Computed values

Ba2Co2O5 (C2/c); r2SCAN+U; highest magnetic moment on any atom 2.80 μB; saturation magnetization 0.00 T; E(lowest non-FM order) − E(FM) -229 meV per magnetic atom
monoclinic NaHSe (Cc, monoclinic); r²SCAN; mean atomic volume 24.9 Å^3/atom
rhombohedral TlCrO2 (R-3m, rhombohedral); r²SCAN; mean atomic volume 13.2 Å^3/atom
orthorhombic LaRuSn (Pnma, orthorhombic); r²SCAN; density 8.28 g/cc; energy above the lowest-energy combination of other phases 13 meV per atom; cohesive energy 5.11 eV atom⁻¹; total DOS at the Fermi energy 0.49 per eV per atom
tetragonal Mg(O2)2 (P42212, tetragonal); r²SCAN; density 2.65 g/cc; energy above the lowest-energy combination of other phases 368 meV per atom; cohesive energy 3.45 eV atom⁻¹
cubic MnRhZn2 (Fm-3m, cubic); r²SCAN; formation energy per atom -0.37 eV atom⁻¹
orthorhombic NaYb2F5 (Pbam, orthorhombic); HSE06; calculated direct band gap 2.66 eV
NaCo(CO3)2 (R3); HSE06; calculated band gap 4.12 eV